Simulation summary

gaseous SiS (name: silicon monosulfide) was studied in binary-encounter-Bethe (BEB) theory on G0W0 levels//ωB97X-D3(BJ) (remark: not checked against measurements), where its electron energy at the peak of the ionisation cross section equals 54 eV.